DFT results

| compound | space group | system | method | work function [eV] |
|---|---|---|---|---|
| tetragonal CsLi3Ba3Pt3 | P4/nmm | (001) slab | r2SCAN+rVV10 | 2.08 |
| orthorhombic YMoN2 | Pnma | (112) slab | r²SCAN | 3.84 |
| rhombohedral Ni3Pt2In2Ga8 | R-3m | (0001) slab, spin-unpolarized | r²SCAN | 3.93 |
| orthorhombic KLa3Ga4 | Pmmn | (001) slab | r2SCAN+rVV10 | 2.32 |
| CsCl-type CoGa | - | (221) slab | r²SCAN | 4.60 |
| hexagonal Ti2TaMoC4 | P6_3/mmc | (10-10) slab | r²SCAN | 3.78 |
| orthorhombic VWCoNiB2 | Pmn2_1 | (120) slab, spin-unpolarized | r²SCAN | 4.96 |
| trigonal Zr3Ta2C2N2 | P-3m1 | (10-12) slab | r²SCAN | 2.96 |
| trigonal Ti6Cu8O3 | P-3 | (2-1-11) slab | r²SCAN | 3.92 |
| tetragonal Ba5Ge3 | P4/ncc | (112) slab | PBEsol | 1.99 |
| TbZr2Ru3 | P4/mmm | (103) surface | r²SCAN | 3.94 |
| Zr3Nb2Ga3B | P63/mcm | (0001) surface | r²SCAN | 3.79 |